First-principles data

1. clean (110) surface of tungsten, reaction Hf(NMe2)4 → Hf(NMe2)3* + NMe2* (Hf(NMe2)4 = tetrakis(dimethylamido)hafnium) at a full inhibitor layer of 1-hexene (bound by BuCHCH2 → C6H11* + ½ H2; 3.4 per nm²), less one molecule per cell,, 1.48 nm² supercell, gas pressure 10 Pa: transition-state theory on optB88-vdW//r2SCAN+rVV10 (remark: not checked against measurements; the product can fall back, so it assumes a further step that takes 1 s; with estimated vibrations) log10 of the net turnover frequency in s⁻¹ at 150 °C, neglecting competing reactions -25.9, log10 of the net turnover frequency in s⁻¹ at 250 °C, neglecting competing reactions -24.7, log10 of the net turnover frequency in s⁻¹ at 350 °C, neglecting competing reactions -23.9
2. amorphous SiO2 with 4.1 OH/nm², reaction O-H* + Si(nBu)(OH)3 → O-Si(nBu)(OH)2* + H2O (Si(nBu)(OH)3 = butyltrihydroxysilane), 1.45 nm² supercell, gas pressure 10 Pa: transition-state theory on optB88-vdW//r2SCAN+rVV10 (remark: not checked against measurements; one patch of a glass that a learned potential made; the slab has a lower form; with estimated vibrations) activation energy from the local Arrhenius slope for gaseous product desorption at 250 °C 0.54 eV, log10 k_des (k_des in s⁻¹) for the gaseous product at 250 °C 9.3
3. bare (100) face of TiN, HfCl4 adsorbed on a full inhibitor layer of aniline (bound by aniline → C6H6N* + ½ H2; 4.5 per nm²), less one molecule per cell,, surface cell area 1.78 nm²: transition-state theory on r2SCAN+rVV10 (remark: not checked against measurements; with estimated vibrations) log10 of the prefactor of molecular desorption in s⁻¹ at 250 °C 18.0, log10 of the rate coefficient for molecular desorption in s⁻¹ at 150 °C 9.9, log10 of the rate coefficient for molecular desorption in s⁻¹ at 250 °C 11.5, log10 of the rate coefficient for molecular desorption in s⁻¹ at 350 °C 12.5
4. amorphous HfO2 with 6.7 OH/nm², reaction [C2H4S2]H* + HfCl4 → [C2H4S2]HfCl3* + HCl at a full inhibitor layer of 1,2-ethanedithiol (bound by ethanedithiol + OH* → C2H5S2* + H2O; 3.3 per nm²), less one molecule per cell,, surface cell area 1.19 nm²: rev-vdW-DF2//r2SCAN+rVV10 (remark: not checked against measurements; one patch of a glass that a learned potential made) apparent barrier (transition state vs. separated reactants) -0.06 eV, activation barrier relative to the adsorbed state 1.01 eV, energy of the adsorbed products relative to the separated reactants -0.58 eV, ΔE, separated reactants → separated products -0.01 eV